DFT results

Task: estimate the rev-vdW-DF2 result for the reaction Al(hfac)Cl2* → AlCl2* + hfac* on Al/Cu-terminated η2-CuAl(001) (axes b < c < a) (hfac: hexafluoroacetylacetonate).
Answer: TS Al···O distance (bond cleavage) 4.89 Å, magnitude of the imaginary vibrational wavenumber at the saddle point, slab kept rigid 89 cm⁻¹, total net Bader charge of the adsorbed species in the TS geometry -2.84 e and ZPE correction to the forward barrier -0.06 eV

Q: What does rev-vdW-DF2 give for dissociation of adsorbed Al(CH3O) into adsorbed Al and adsorbed CH3O on Al-terminated Al3Ta(110)?
A: The TS Al···O distance (bond cleavage) is 2.63 Å, the magnitude of the imaginary vibrational wavenumber at the saddle point, slab kept rigid is 112 cm⁻¹, the total net Bader charge of the adsorbed species in the TS geometry is -0.67 e and the ZPE correction to the forward barrier is -0.04 eV.